Simulation summary

Within rVV10, an ultrathin sheet of SnSb2Se2Te2 (R3m, No. 160) (2 layers) is found to have a calculated band gap of 0.0 eV.